DFT results

r2SCAN ΔSCF on r2SCAN+rVV10 geometries run on ZrO₂(1̄11) (monoclinic, clean surface), surface Zr atom (bonded to 6 O, and to N of the adsorbate; 1.1 Å below the adsorbate-free surface's top heavy atom; one of 4 alike) beside the adsorbed product of the step Hf(NMe2)3* → Hf(NMe2)2* + NMe2* (earlier: Hf(NMe2)4 dissociates at its bond to NMe2), surface coverage 0.75 nm⁻² (remark: its lab check passed, but had no case like this; its calibration, in a metal, may not carry over; the product may have lower forms; less sure for a transition metal in a compound) finished: E_B(Zr 3d5/2) (adsorbate-free surface E_vac = 0, calibrated to one experimental line) = 186.59 eV
HSE06 ΔSCF on r2SCAN+rVV10 geometries run on β-Si₃N₄ (0001) facet functionalized with NH₂ at 6.0/nm² and NH at 6.0/nm², Zr atom (in a molecule with no bond to the surface; bonded to 4 N) of intact adsorbed Zr(NEtMe)4, surface coverage 0.67 nm⁻² (remark: its lab check passed, but had no case like this; its calibration, in a metal, may not carry over; less sure for a transition metal in a compound) finished: E_B(Zr 3d5/2) (adsorbate-free surface E_vac = 0, calibrated to one experimental line) = 184.61 eV